First-principles data

| formula | theory | log10 of the hole concentration in cm⁻³ | dopant supersaturation [eV] |
|---|---|---|---|
| BAs doped to 10^18.5 cm⁻³ with beryllium, grown at 900 °C in 10^−3 bar of hydrogen with the anion chemical potential a fraction 0.25 of the way from the anion-poor to the anion-rich limit, and subsequently annealed at 575 °C | VASP (PBEsol with hybrid band edges) | 18.38 | -0.344 |